Q: What does GGA-PBEsol give for a neutral Ru vacancy in SrLaRu2Si2 in P4mm (24-atom cell)?
A: The density of states within about 0.4 eV of the Fermi level is 0.668 states/eV per atom.

Task: estimate the r2SCAN+D3(BJ) result for a neutral titanium-site vacancy (V_Ti) (site 1 of 2) in trigonal TaTi₂Sn₂Se₁₀ in P3m1, trigonal (45-site supercell, all Δμ = 0 relative to the elemental phases).
Answer: formation energy 5.27 eV

Task: estimate the HSE result for rhombohedral LaCrAs₂ in R3̄m, rhombohedral.
Answer: theoretical band gap 0.00 eV

Q: What does GGA-PBEsol give for a neutral tantalum-site vacancy (V_Ta) in cubic HfTaAl₄ in F4̄3m, cubic (24-site supercell, all Δμ = 0 relative to the elemental phases)?
A: The formation energy is 2.56 eV.